First-principles data

According to r2SCAN, ordered TiSb0.5P0.5 [P63/mmc, hexagonal] has a reflectance (450 nm) of 49 %, a reflectance (550 nm) of 42 %, a reflectance (633 nm) of 46 % and a reflectance (650 nm) of 47 %.

At the r2SCAN level, TiNbSnC [P63mc, hexagonal] shows a reflectance (450 nm) of 51 %, a reflectance (550 nm) of 45 %, a reflectance (633 nm) of 44 % and a reflectance (650 nm) of 45 %.

According to r2SCAN, Tb3Cu4Si4 [Immm, orthorhombic] has a reflectance (450 nm) of 47 %, a reflectance (550 nm) of 45 %, a reflectance (633 nm) of 49 % and a reflectance (650 nm) of 50 %.

According to r2SCAN, ZrNb2C2 [Immm] has a reflectance (450 nm) of 47 %, a reflectance (550 nm) of 47 %, a reflectance (633 nm) of 48 % and a reflectance (650 nm) of 48 %.